| formula | symmetry | case | theory | result |
|---|---|---|---|---|
| BaAl2As2 | P21/c | carriers: holes | HSE06 | assured density-of-states mass of the holes in HSE06 1.63 mₑ; least vertical distance from the holes' band to the next, near its edge, in HSE06 0.18 eV |
| zinc-blende AlP | F-43m | - | HSE06 | assured density-of-states mass of the holes in HSE06 1.58 mₑ |